Simulation summary

compound; symmetry; system; functional; remark; result
tetragonal tantalum nitride Ta4N5; I4/m, tetragonal; Au-on-Ta substitution (AuTa), chemical-potential range limited by precipitation of the pure elements or by vacancies forming spontaneously, without other compounds as competing phases; DFT (r2SCAN); not checked against measurements; "heat of solution of bulk gold at the Ta-rich limit 6.16 eV; heat of solution of bulk gold at the N-rich limit 4.20 eV"
corundum (alumina); -; N-on-O substitution (NO), spin-polarized, total moment 1 μB at charge state 0 and 0 μB at charge state -1; hybrid DFT (HSE06); "from an extrapolated curve; such barriers missed their lab check, and real ones can be far lower"; classical h⁺ capture barrier (CCD curve crossing, q_initial = -1) 0.42 eV
GaSb (F-43m) with Ge on 6.25% of the Sb sites (1.1×10²¹ cm⁻³); -; periodic array of neutral dopants, at the undoped r2SCAN+rVV10 lattice; DFT (r2SCAN); the same calculation in HSE06 missed its lab check; spin-orbit correction to the optical mass of the rigid-band host at equal hole concentration 29 %
solid Cr(C8H11N)(CO)3 (C8H11N has SMILES CN(C)c1ccccc1); -; crystal of discrete molecules packed in P-1, 4 f.u. in the primitive cell; rev-vdW-DF2; "this method missed its lab check on differences between like compounds; probably too high, as the crystal has no thermal expansion or disorder"; ΔS_sub(298 K, 1 bar) 216 J/(mol K)
O vacancy near the a-Al2O3/ZnO(11-20) interface; -; 0.5 Å into ZnO from interface no. 1, site having 1 Al and 3 Zn atoms as bonding partners; hybrid DFT (HSE06); "one site in one model; this method missed its lab check"; effective correlation energy U_eff at charge state +1 -0.40 eV
bare monoclinic HfO2(-111); -; "Br atom (in Br3Si; bonded to Si) of reacted SiBr4 (split into Br3Si (on Hf and O) and Br (on Hf)), coverage 0.76 per nm²"; r²SCAN ΔSCF on r²SCAN+rVV10 geometries; "not checked against measurements; other products may be lower"; "E_B(Br 3d5/2) − E_B(Br 3d5/2, Br bonded to Si in SiBr4 gas) -0.62 eV; initial-state component of the Br 3d5/2 binding energy shift with respect to Br bound to Si in gaseous SiBr4 0.25 eV; Br 3d5/2 BE shift due to final-state effects, referenced to Br bound to Si in SiBr4 vapor -0.87 eV"
cubic boron arsenide; F-43m, cubic; sheared along [100] on (001), cell otherwise free to relax; DFT (r2SCAN); not checked against measurements; γ_eng at τ_peak 37.2 %
amorphous In-Ga-Zn oxide (In:Ga:Zn = 2:1:3); -; "Zn atom (bonded to 4 O; 3.66 Å from the defect) at an O vacancy (charge +2; the missing O was bonded to 1 In, 1 Ga and 2 Zn; nearest metals Zn at 2.1 Å, Zn at 2.3 Å, In at 2.4 Å, Ga at 2.4 Å and Zn at 3.3 Å)"; DFT (r2SCAN); "not checked against measurements; a learned potential made the glass; without the cell's charged background, about 0.2 eV higher per unit of positive charge; with the core hole its sign may differ"; "Zn 1s binding energy shift in the initial-state approximation, relative to the Zn mean in the pristine film -0.11 eV; change in the atom's initial-state Zn 1s binding energy on introducing the defect 0.27 eV"